We ran r²SCAN on Mn substituting for Si at the coincidence interface of tetragonal MoSi2(110) with N-terminated TiN(111) (one solute atom per 0.71 nm², matched at 4:9 surface cells, rotated by 0.1°, TiN strained by 0.9% and 0.6%) (remark: not checked against measurements; an idealized interface, with no sites tried inside the TiN; the host has moments that may be an artifact; the fracture surfaces are metastable) and found that its surface segregation energy of a substitutional solute from bulk MoSi2 onto the MoSi2 fracture surface (< 0 when bound) is -1.30 eV.
When As substituting for Si at the coincidence interface of tetragonal MoSi2(110) with N-terminated WC-type TaN(0001) (one solute atom per 0.71 nm², matched at 4:9 surface cells, rotated by 0.1°, TaN strained by 2.8% and 2.5%) is calculated with r²SCAN (remark: not checked against measurements; an idealized interface, with no sites tried inside the TaN; the host has moments that may be an artifact; the fracture surfaces are metastable), the surface segregation energy of a substitutional solute from bulk MoSi2 onto the MoSi2 fracture surface (< 0 when bound) is -2.14 eV.